crystal, space group, functional, density [g/cm^3], ΔE vs. competing phases [meV atom⁻¹], energy of cohesion [eV per atom], total density of states (TDOS) at EF [per eV per atom]
CsNb3SnSb2, "P-3m1, #164", r²SCAN+rVV10, 6.77, 35, 4.69, 0.19